Relaxed structures from a DFT study of interstitial Mg at the threading screw (c-type) dislocation in AlN (P63mc)

They can include metastable forms and reference structures, such as a clean host or a free molecule. Learned potentials proposed many of the starting structures, and made any amorphous part.

The defect in the dipole's cell (Al336MgN336, charge +2), relaxed in r2SCAN:
673
Lattice="17.0646 -18.8737 2.4891 20.2065 18.8737 -2.4891 0 0 9.9566" pbc="T T T"
N 26.646 11.685 -1.426
N 17.384 11.665 -1.334
N 15.86 14.312 -1.329
N 20.462 11.693 -1.212
N 23.553 11.701 -1.243
N 18.917 14.405 -1.116
N 22.012 14.406 -1.065
Al 14.227 9.882 -1.016
Al 26.671 9.892 -0.878
Al 15.794 7.218 -0.818
Al 17.353 9.874 -0.764
Al 15.807 12.521 -0.827
N 20.456 17.11 -0.825
Al 25.089 7.234 -0.737
Al 20.45 9.891 -0.655
Al 23.553 9.904 -0.692
Al 25.122 12.585 -0.685
Al 18.891 7.189 -0.64
Al 21.992 7.202 -0.612
Al 18.905 12.582 -0.632
Al 22.01 12.59 -0.584
Al 17.333 4.503 -0.546
Al 23.53 4.521 -0.488
Al 17.355 15.273 -0.539
Al 20.43 4.504 -0.448
Al 20.464 15.28 -0.41
Al 18.872 1.81 -0.212
Al 21.949 1.814 -0.186
N 31.305 1.834 -0.205
N 4.923 4.511 -0.121
Al 1.824 0.885 0.064
Al 4.912 0.884 0.073
Al 35.999 0.879 0.099
N 7.986 4.619 0.09
Al 14.109 -0.923 0.2
Al 23.479 -0.89 0.174
Al 7.948 0.927 0.24
Al 32.854 0.908 0.174
N 9.339 2.079 0.17
N 32.834 4.501 0.166
N 27.91 -2.087 0.293
Al 26.515 -0.946 0.418
N 9.6 7.21 0.405
Al 15.761 -3.582 0.497
Al 6.462 3.596 0.47
Al 25.045 -3.609 0.581
N 11.161 4.507 0.587
N 11.154 9.895 0.558
N 29.75 -4.459 0.718
Al 11.064 1.497 0.672
N 29.724 4.474 0.67
Al 12.664 -3.53 0.821
Al 29.658 -1.705 0.808
Al 31.345 3.504 0.843
Al 7.98 6.348 0.807
N 12.708 7.205 0.765
Al 26.584 -6.362 0.927
Al 9.45 3.774 0.878
N 28.193 7.178 0.879
N 14.257 9.896 0.885
N 7.982 -4.485 1.044
Al 28.014 -3.789 1.04
N 12.872 1.962 1.036
N 26.636 9.872 1.021
N 31.489 -1.976 1.066
N 26.642 4.465 1.147
N 14.278 4.553 1.101
N 15.814 7.207 1.082
N 17.363 9.89 1.134
N 15.815 12.58 1.068
Al 11.134 -6.284 1.171
N 9.569 -1.734 1.21
Al 11.117 6.302 1.17
N 25.08 7.185 1.158
N 20.449 9.894 1.246
N 23.54 9.896 1.208
N 25.095 12.594 1.217
Al 9.578 -8.983 1.31
Al 29.733 -6.304 1.292
N 4.906 -4.474 1.333
Al 29.799 6.282 1.263
N 18.897 7.179 1.259
N 21.989 7.185 1.289
Al 12.671 8.992 1.327
N 18.908 12.605 1.267
N 22 12.603 1.316
N 28.173 1.788 1.377
N 17.338 4.471 1.353
N 23.534 4.481 1.411
N 17.363 15.312 1.357
Al 8.021 -6.295 1.542
Al 9.569 -3.614 1.499
N 6.436 -1.774 1.513
N 20.433 4.474 1.453
Al 28.227 8.985 1.461
Al 14.228 11.674 1.483
N 20.459 15.305 1.488
Al 31.366 -3.702 1.629
N 3.357 -1.768 1.649
N 34.4 -1.74 1.589
N 15.759 1.745 1.588
N 25.021 1.781 1.633
Al 12.699 3.679 1.56
Al 14.232 6.34 1.581
Al 15.787 8.998 1.626
N 18.864 1.769 1.688
N 21.958 1.775 1.715
Al 28.26 3.71 1.705
Al 26.661 6.322 1.655
Al 25.104 8.995 1.72
Al 17.354 11.671 1.746
Al 26.657 11.655 1.657
Al 15.812 14.346 1.735
Al 17.328 6.293 1.82
Al 18.895 8.983 1.802
Al 21.998 8.994 1.837
Al 23.558 11.688 1.835
Al 6.475 -3.606 1.903
Al 15.762 3.603 1.922
Al 20.435 6.295 1.925
Al 23.541 6.306 1.88
Al 20.453 11.686 1.865
N 17.296 -0.932 2.002
N 20.418 -0.923 2.01
N 1.809 0.926 1.963
N 4.911 0.931 1.977
N 35.96 0.934 1.99
Al 25.084 3.625 2.013
Al 18.904 14.378 1.961
Al 22.012 14.38 2.012
Al 3.366 -3.597 2.059
N 14.088 -0.98 2.12
N 23.524 -0.925 2.079
N 7.953 0.94 2.104
N 32.735 0.993 2.107
Al 18.868 3.6 2.091
Al 21.973 3.608 2.12
Al 7.892 -0.887 2.21
Al 32.79 -0.925 2.196
Al 10.677 -0.719 2.196
Al 14.123 0.943 2.193
N 18.88 -14.371 2.308
N 18.868 -3.611 2.274
N 21.983 -3.61 2.311
Al 4.904 -0.909 2.319
N 26.581 -0.918 2.279
Al 35.97 -0.904 2.339
Al 17.297 0.907 2.349
Al 20.464 17.069 2.25
N 15.759 -14.367 2.387
N 15.749 -3.62 2.392
Al 1.812 -0.906 2.351
Al 29.188 0.649 2.353
Al 20.399 0.909 2.398
Al 23.47 0.912 2.422
Al 26.419 0.889 2.412
N 10.98 0.997 2.435
N 6.478 3.623 2.375
N 17.321 -11.684 2.496
N 20.432 -11.675 2.475
N 18.876 -8.988 2.516
N 17.318 -6.3 2.493
N 20.429 -6.293 2.452
N 25.096 -3.612 2.487
N 29.59 -1.042 2.51
N 23.527 -11.642 2.604
N 15.767 -9.002 2.621
N 21.983 -8.974 2.559
N 23.544 -6.297 2.564
N 14.204 -11.679 2.669
N 25.101 -8.99 2.749
N 14.207 -6.342 2.685
N 12.636 -3.685 2.725
Al 15.732 -1.771 2.733
Al 18.854 -1.784 2.683
Al 21.957 -1.787 2.723
Al 3.368 1.785 2.653
Al 34.416 1.785 2.725
N 9.555 3.698 2.737
N 8.026 6.329 2.706
Al 17.334 -15.289 2.844
Al 20.433 -15.293 2.836
N 26.646 -6.313 2.828
Al 6.444 1.787 2.761
N 31.281 3.671 2.758
N 12.642 -8.996 2.872
Al 20.417 -4.481 2.934
N 28.168 -3.664 2.919
Al 25.046 -1.792 2.885
Al 14.236 -15.285 2.994
Al 18.884 -12.594 3.016
N 11.079 -11.684 2.976
Al 17.32 -4.481 2.973
Al 23.516 -4.488 3.04
Al 9.495 1.852 3.035
Al 4.915 4.487 2.954
Al 15.785 -12.589 3.11
Al 21.975 -12.586 3.072
Al 17.337 -9.896 3.134
Al 20.428 -9.887 3.106
Al 18.878 -7.186 3.075
Al 21.97 -7.18 3.114
N 11.084 -6.307 3.071
N 11.158 6.28 3.071
Al 23.513 -9.872 3.231
N 9.535 -8.995 3.208
Al 15.789 -7.206 3.189
N 29.777 -6.279 3.188
Al 14.239 -4.541 3.174
Al 7.98 4.523 3.222
Al 32.902 4.538 3.206
N 29.736 6.294 3.168
N 12.708 8.973 3.227
Al 12.681 -12.583 3.349
Al 14.234 -9.889 3.31
Al 25.062 -7.202 3.306
Al 12.724 -1.963 3.316
Al 28.16 -1.846 3.266
Al 31.377 1.952 3.334
N 7.959 -6.333 3.442
Al 26.58 -4.527 3.36
N 9.426 -3.726 3.369
N 28.192 8.986 3.36
N 14.266 11.668 3.382
Al 26.631 -9.88 3.486
Al 12.68 -7.202 3.468
N 31.334 -3.565 3.522
N 12.666 3.52 3.457
N 28.074 3.739 3.536
N 14.247 6.271 3.475
N 26.604 6.333 3.548
Al 9.565 7.19 3.477
N 15.81 8.973 3.524
Al 11.128 -9.893 3.609
Al 28.183 -7.195 3.609
N 25.08 8.998 3.617
Al 11.12 9.879 3.639
N 17.381 11.664 3.641
N 26.638 11.669 3.557
N 15.865 14.342 3.617
Al 11.101 -4.515 3.657
Al 11.073 4.495 3.685
N 17.347 6.266 3.719
N 18.91 8.969 3.701
N 21.998 8.984 3.737
N 23.552 11.7 3.735
Al 9.57 -7.207 3.827
Al 29.724 -4.516 3.799
N 6.433 -3.576 3.812
N 10.966 -1.374 3.794
N 15.782 3.559 3.812
Al 29.77 4.534 3.775
N 20.444 6.271 3.823
N 23.531 6.281 3.779
N 20.462 11.689 3.765
N 29.601 1.381 3.871
N 25.068 3.585 3.914
Al 12.66 7.185 3.855
N 18.924 14.393 3.862
N 22.018 14.404 3.913
N 3.346 -3.572 3.959
N 18.881 3.571 3.989
N 21.978 3.574 4.018
Al 28.22 7.211 3.951
Al 14.227 9.87 3.967
N 7.911 -0.867 4.057
N 32.826 -0.843 4.119
N 14.114 0.862 4.107
Al 26.663 9.883 4.104
Al 15.809 12.536 4.137
Al 7.971 -4.594 4.16
Al 9.291 -2.057 4.194
N 1.806 -0.876 4.25
N 4.89 -0.875 4.218
N 35.972 -0.87 4.233
N 17.301 0.874 4.241
N 26.543 0.898 4.243
Al 14.19 4.481 4.154
Al 15.772 7.184 4.16
Al 25.08 7.232 4.241
Al 17.345 9.867 4.211
N 20.482 17.103 4.151
N 20.417 0.88 4.295
N 23.511 0.882 4.317
Al 12.434 1.756 4.258
Al 26.592 4.615 4.279
Al 18.88 7.183 4.336
Al 20.446 9.887 4.323
Al 23.549 9.904 4.286
Al 18.906 12.574 4.346
Al 25.121 12.586 4.294
Al 4.908 -4.501 4.412
Al 31.309 -1.872 4.352
Al 27.937 2.072 4.363
Al 17.303 4.49 4.429
Al 21.984 7.2 4.368
Al 22.011 12.588 4.395
Al 17.367 15.258 4.443
Al 20.419 4.499 4.531
Al 23.521 4.515 4.49
N 15.803 -1.826 4.628
N 18.893 -1.811 4.581
N 22.013 -1.808 4.622
Al 34.405 -1.805 4.634
N 3.399 1.813 4.552
Al 15.693 1.799 4.606
N 34.5 1.847 4.609
Al 20.471 15.275 4.566
N 17.319 -15.256 4.742
N 20.433 -15.259 4.736
Al 3.359 -1.806 4.733
Al 6.441 -1.807 4.651
N 6.533 1.811 4.662
N 20.444 -4.496 4.834
N 25.172 -1.804 4.787
Al 18.844 1.806 4.758
Al 21.951 1.814 4.799
Al 25.032 1.835 4.775
N 14.199 -15.244 4.886
N 18.882 -12.574 4.916
N 17.332 -4.507 4.872
N 23.571 -4.493 4.944
N 9.719 1.856 4.893
N 4.95 4.501 4.857
N 15.766 -12.57 5.009
N 21.99 -12.568 4.973
N 17.332 -9.894 5.033
N 20.439 -9.88 5.006
N 18.886 -7.193 4.974
N 21.998 -7.183 5.015
Al 1.847 0.888 5.04
Al 17.332 -17.084 5.145
N 23.545 -9.871 5.129
N 15.789 -7.227 5.087
N 14.266 -4.618 5.069
N 12.911 -2.079 5.149
Al 17.34 -0.885 5.075
Al 20.434 -0.885 5.087
Al 4.952 0.882 5.061
Al 36.038 0.893 5.057
N 8.066 4.516 5.112
N 32.929 4.639 5.101
N 12.652 -12.538 5.238
N 14.212 -9.877 5.207
N 25.11 -7.196 5.202
N 26.685 -4.505 5.246
N 28.43 -1.774 5.202
Al 14.3 -0.927 5.226
Al 23.55 -0.882 5.155
Al 8.143 0.921 5.168
Al 33.026 0.945 5.209
N 31.619 2.109 5.163
Al 18.886 -14.391 5.387
N 26.667 -9.886 5.384
N 12.65 -7.209 5.37
Al 18.883 -3.58 5.353
Al 21.985 -3.582 5.389
Al 26.734 -0.904 5.352
N 9.613 7.196 5.374
Al 15.786 -14.388 5.468
N 11.092 -9.891 5.509
N 28.232 -7.201 5.507
Al 20.432 -6.278 5.531
Al 15.788 -3.597 5.458
Al 6.487 3.579 5.465
N 11.155 9.881 5.538
Al 17.341 -11.693 5.574
Al 20.432 -11.686 5.553
Al 18.886 -8.985 5.594
Al 21.977 -8.977 5.64
Al 17.339 -6.287 5.567
Al 23.532 -6.283 5.645
N 11.088 -4.507 5.557
Al 25.09 -3.585 5.588
Al 11.182 -1.502 5.647
N 11.182 4.501 5.579
Al 14.243 -11.671 5.74
Al 23.516 -11.671 5.691
Al 15.8 -9.002 5.701
N 9.539 -7.204 5.727
N 29.812 -4.524 5.688
Al 29.92 1.494 5.675
N 29.736 4.518 5.657
Al 25.079 -8.992 5.828
Al 14.268 -6.35 5.778
Al 9.585 3.525 5.801
Al 8.021 6.291 5.777
N 12.705 7.189 5.752
Al 26.635 -6.307 5.901
Al 12.798 -3.775 5.855
Al 28.215 -3.583 5.945
Al 31.469 3.815 5.874
N 28.187 7.209 5.852
N 14.259 9.877 5.865
Al 12.683 -8.994 5.95
N 9.375 -1.963 6.006
N 14.265 4.482 6.037
N 26.643 9.901 6.004
N 15.845 12.532 6.034
Al 11.134 -11.675 6.062
Al 11.131 -6.302 6.135
N 7.969 -4.553 6.064
N 15.807 7.184 6.055
N 25.071 7.217 6.139
N 17.368 9.868 6.109
N 31.402 -1.867 6.235
N 12.679 1.73 6.202
N 28.114 1.939 6.187
N 26.602 4.557 6.176
Al 11.114 6.28 6.161
Al 29.784 6.321 6.249
N 18.899 7.174 6.236
N 20.452 9.892 6.224
N 23.54 9.908 6.186
N 18.916 12.595 6.248
N 25.105 12.608 6.193
Al 9.577 -8.989 6.285
Al 29.738 -6.315 6.285
N 4.907 -4.47 6.311
N 17.339 4.473 6.331
N 21.989 7.187 6.269
Al 12.672 8.978 6.306
N 22.007 12.606 6.294
N 20.438 4.472 6.431
N 23.534 4.478 6.391
Al 28.23 9.009 6.44
N 17.375 15.297 6.351
Al 8.014 -6.338 6.544
Al 9.546 -3.681 6.528
N 34.461 -1.781 6.533
N 6.486 -1.746 6.546
N 15.809 1.773 6.51
Al 12.677 3.611 6.489
Al 14.226 6.293 6.534
Al 14.239 11.657 6.451
N 20.471 15.304 6.465
Al 31.345 -3.713 6.576
N 3.378 -1.766 6.634
Al 28.188 3.699 6.618
Al 26.651 6.368 6.639
Al 15.787 8.98 6.599
Al 26.679 11.694 6.636
N 18.885 1.771 6.659
N 21.987 1.773 6.696
N 25.108 1.766 6.666
Al 25.105 9.019 6.699
Al 17.369 11.645 6.723
Al 15.852 14.271 6.725
Al 17.329 6.291 6.798
Al 18.9 8.975 6.78
Al 22.002 8.996 6.815
Al 20.461 11.684 6.844
Al 23.567 11.699 6.813
Al 6.481 -3.602 6.882
Al 29.95 -1.006 6.857
N 1.853 0.925 6.939
Al 15.768 3.606 6.899
Al 20.439 6.293 6.902
Al 23.545 6.31 6.853
Al 18.92 14.372 6.94
N 17.362 -17.052 7.04
Al 3.373 -3.596 7.041
N 17.341 -0.931 6.98
N 20.445 -0.923 6.987
N 23.565 -0.927 7.047
N 4.961 0.932 6.956
N 36.054 0.931 6.958
Al 25.095 3.628 6.985
Al 22.025 14.383 6.991
N 14.296 -0.944 7.091
N 33.1 0.928 7.052
N 8.165 0.979 7.087
Al 18.874 3.601 7.065
Al 21.981 3.606 7.098
Al 8.119 -0.945 7.157
Al 32.971 -0.896 7.193
Al 11.57 0.709 7.182
N 30.259 0.724 7.235
Al 14.352 0.883 7.201
Al 20.483 17.069 7.23
N 18.896 -14.37 7.287
N 18.885 -3.611 7.253
N 21.997 -3.61 7.287
Al 1.834 -0.907 7.33
Al 4.943 -0.907 7.302
N 26.756 -0.945 7.26
Al 36.01 -0.908 7.31
Al 17.336 0.909 7.322
Al 26.729 0.975 7.285
N 15.786 -14.355 7.367
N 20.438 -6.296 7.43
N 15.773 -3.622 7.364
N 11.264 -1.009 7.416
Al 20.422 0.91 7.372
Al 23.526 0.911 7.38
N 6.502 3.619 7.36
N 17.335 -11.678 7.474
N 20.445 -11.68 7.454
N 18.885 -8.988 7.494
N 21.993 -8.984 7.539
N 17.329 -6.301 7.468
N 23.551 -6.297 7.544
N 25.111 -3.607 7.48
N 23.552 -11.676 7.587
N 14.232 -11.635 7.64
N 15.779 -8.989 7.6
Al 3.402 1.785 7.628
N 25.104 -9.003 7.724
N 14.224 -6.328 7.678
N 12.694 -3.701 7.714
Al 18.882 -1.784 7.664
Al 21.98 -1.785 7.696
Al 6.52 1.769 7.696
Al 34.564 1.794 7.744
N 9.614 3.681 7.705
N 31.35 3.688 7.726
N 8.04 6.339 7.668
Al 17.352 -15.287 7.823
Al 20.45 -15.294 7.813
N 26.653 -6.344 7.789
N 28.212 -3.701 7.833
Al 15.804 -1.788 7.754
Al 25.092 -1.765 7.826
Al 31.621 1.846 7.817
N 12.647 -8.983 7.851
Al 17.335 -4.486 7.948
Al 20.428 -4.483 7.912
Al 4.929 4.479 7.937
Al 14.258 -15.262 7.956
Al 18.893 -12.593 7.995
N 11.089 -11.664 7.967
N 11.089 -6.28 8.036
Al 23.523 -4.485 8.022
Al 12.753 -1.856 8.019
Al 15.797 -12.576 8.083
Al 21.987 -12.597 8.054
Al 17.343 -9.891 8.113
Al 20.434 -9.891 8.085
Al 18.884 -7.187 8.053
Al 21.976 -7.185 8.092
N 11.162 6.302 8.061
N 29.736 6.267 8.148
Al 23.524 -9.894 8.206
N 9.539 -8.971 8.186
Al 15.801 -7.197 8.176
N 29.776 -6.308 8.188
Al 14.269 -4.525 8.201
Al 8.009 4.537 8.151
Al 32.935 4.526 8.232
N 12.709 8.988 8.205
Al 12.725 -12.509 8.339
Al 14.247 -9.863 8.29
Al 25.065 -7.215 8.275
Al 26.599 -4.56 8.275
Al 9.525 1.959 8.293
N 28.198 8.984 8.339
Al 12.684 -7.188 8.441
N 7.999 -6.272 8.439
N 31.422 -3.746 8.448
N 9.58 -3.524 8.425
Al 28.055 -1.994 8.423
N 12.821 3.721 8.358
N 14.287 6.328 8.435
N 14.261 11.682 8.352
Al 26.631 -9.897 8.462
N 28.13 3.608 8.527
N 26.625 6.338 8.534
Al 9.566 7.194 8.46
N 15.818 8.996 8.5
Al 11.129 -9.872 8.59
Al 28.179 -7.211 8.593
Al 11.146 4.512 8.645
N 25.087 9.002 8.596
Al 11.119 9.879 8.617
Al 11.174 -4.497 8.656
Al 29.82 4.486 8.735
N 17.358 6.277 8.7
N 18.915 8.972 8.681
N 22.002 8.986 8.715
Al 9.587 -7.183 8.818
Al 29.751 -4.53 8.761
N 6.464 -3.56 8.773
N 29.833 -1.387 8.762
N 11.283 1.364 8.778
N 15.813 3.574 8.809
N 20.451 6.273 8.802
N 23.541 6.282 8.753
Al 12.677 7.202 8.821
N 3.364 -3.57 8.939
N 25.084 3.583 8.89
Al 28.239 7.21 8.938
N 14.337 0.862 9.048
N 18.898 3.573 8.964
N 21.989 3.576 8.998
Al 8.053 -4.482 9.119
N 8.129 -0.863 9.071
N 32.942 -0.864 9.056
Al 31.56 -2.05 9.192
Al 9.804 -1.758 9.221
N 1.826 -0.878 9.229
N 4.945 -0.874 9.195
N 35.998 -0.874 9.211
Mg 29.908 0.573 9.16
N 17.352 0.874 9.221
N 26.589 0.879 9.213
Al 12.955 2.052 9.181
Al 14.273 4.591 9.154
Al 26.613 4.621 9.216
N 20.424 0.877 9.27
N 23.489 0.864 9.275
Al 4.938 -4.487 9.387
N 3.367 1.814 9.527
Al 6.548 -1.799 9.566
N 18.856 -1.811 9.564
N 21.963 -1.816 9.595
Al 34.448 -1.806 9.642
N 6.452 1.827 9.591
Al 15.8 1.806 9.649
N 34.422 1.815 9.646
Al 27.703 2.201 9.624
N 17.34 -15.255 9.724
N 20.45 -15.259 9.713
Al 3.393 -1.803 9.704
N 15.722 -1.812 9.656
N 25.043 -1.82 9.722
Al 24.992 1.817 9.689
N 20.421 -4.499 9.812
N 14.23 -15.246 9.864
N 18.885 -12.571 9.894
N 17.303 -4.5 9.85
N 23.527 -4.51 9.92
N 12.541 -1.86 9.877
N 15.772 -12.562 9.984
N 21.994 -12.575 9.953
N 17.324 -9.883 10.013
N 20.433 -9.882 9.985
N 18.872 -7.19 9.954
N 21.981 -7.19 9.991
Al 17.383 -17.085 10.127
N 23.536 -9.882 10.103
N 15.763 -7.198 10.072
N 14.186 -4.519 10.092
Al 17.297 -0.882 10.064
Al 20.401 -0.886 10.065
N 12.668 -12.547 10.238
N 14.209 -9.873 10.189
N 25.078 -7.232 10.174
N 26.581 -4.62 10.173
N 12.635 -7.199 10.339
Al 18.862 -3.581 10.331
Al 15.804 -14.376 10.442
Al 18.899 -14.388 10.365
N 26.664 -9.885 10.364
Al 21.958 -3.586 10.368
Al 20.434 -11.688 10.532
N 11.089 -9.892 10.488
N 28.215 -7.199 10.496
Al 20.42 -6.28 10.509
N 11.067 -4.505 10.549
Al 17.342 -11.686 10.552
Al 18.881 -8.983 10.573
Al 21.971 -8.981 10.616
Al 17.326 -6.279 10.55
Al 23.514 -6.295 10.619
Al 14.251 -11.667 10.73
Al 23.52 -11.677 10.661
Al 15.789 -8.984 10.682
N 9.542 -7.194 10.715
Al 25.065 -9.01 10.806
Al 14.226 -6.296 10.751
Al 12.679 -8.985 10.929
Al 11.134 -11.681 11.037
N 17.327 -17.059 12.027
